a free-standing (110) film of 12 cation layers cut from tetragonal (P42/nmc) ZrO2, indexed on a 3.6 × 3.6 × 5.2 Å cell, bare; PBEsol on r²SCAN+rVV10 geometries (remark: not checked against measurements; it may have no barrier to the lower form; only metastable); specific surface energy (mean of both faces): 1.7 J/m^2; relative energy with the bulk monoclinic (P21/c) phase set to zero: 308.2 meV per cation; absolute value of the vacuum-level discontinuity across the film: 0.01 eV
m-Hf0.5Zr0.5O2 (001) slab in vacuum (P21/c, 6 cation layers), alternating Hf and Zr planes, bare surfaces; PBEsol on r²SCAN+rVV10 geometries (remark: not checked against measurements); specific surface energy (mean of both faces): 1.6 J/m^2; relative energy with the bulk monoclinic (P21/c) phase set to zero: 448.2 meV per cation; parent-crystal ΔE vs. bulk monoclinic (P21/c): 0.1 meV per cation; absolute value of the vacuum-level discontinuity across the film: 0.10 eV
m-HfO2 (001) slab in vacuum (P21/c, 4 cation layers), H2O coverage of 2 per 26 Å² on each side; PBEsol on r²SCAN+rVV10 geometries (remark: the same calculation in r2SCAN+rVV10 missed its lab check); specific surface energy (mean of both faces, relative to the crystal and free H2O at 0 K): -0.1 J/m^2; E_ads per H2O on the clean slab (negative if exothermic): -1.495 eV